First-principles data

| crystal | space group | theory | remark | LaBiO4–LaSbO4 mixing energy (I41/a endmembers as reference) [meV atom⁻¹] |
|---|---|---|---|---|
| La2BiSbO8 | I-4 | PBEsol | doubtful: the cell and its end members may not have kept one structure | 3.372 |